Formula  Symmetry  Case  Functional  Result
Co3Si  P63/mmc  In substituting for Si, 1 in 6  GGA-PBEsol  density of states within about 0.4 eV of the Fermi level 1.335 states/eV per atom; spin polarisation near the Fermi level -48.24 %; net spin moment of the cell 18.1 μB; largest spin moment on one atom 1.107 μB
HfNiP2  P4/nmm  Co replacing Ni, 1/8 substitution  r²SCAN  substitution energy 0.21 eV
ZrLi2Na2S4  C2/m  -  r²SCAN  energy of formation -1.62 eV per atom
T′-CuLa2O4  I4/mmm  Se replacing Cu, 1/5 substitution  vdW-DF-C09  density of states within about 0.4 eV of the Fermi level 0.217 states/eV per atom
MnSbO4  P2/c  -  r²SCAN  volume 10.9 Å³ per atom
ScTe4  P4/mcc  -  OFR2  density of states within about 0.2 eV of the Fermi level 0.344 states/eV per atom
Hf3Ge2  P4/mbm  Rh replacing Ge, 1/12 substitution  HSE  density of states within about 0.4 eV of the Fermi level 0.520 states/eV per atom
NbTa2Sb  P42/mmc  -  r2SCAN+rVV10+SOC  density of states within about 0.4 eV of the Fermi level 0.503 states/eV per atom